Compound, Case, Theory, Remark, Forward reaction barrier from the adsorbed state [eV], E_TS relative to separated reactants [eV], "Reverse barrier height E_b,rev [eV]", "E_a,overall (largest energy increase from any state to a later one) [eV]"
otherwise H-saturated Si(001)(2×1) containing SB steps without rebonding, "reaction SiHCl3(g) → SiHCl2* + Cl* (dissociative adsorption) at two neighbouring atoms of a step's edge (bare Si and bare Si), lateral cell area of 4.73 nm²", RPBE//r²SCAN+rVV10, r2SCAN+rVV10 missed its lab check on barriers; a higher saddle may lie on the way; a spin crossing wasn't calculated, 0.76, 1.08, 2.37, 1.08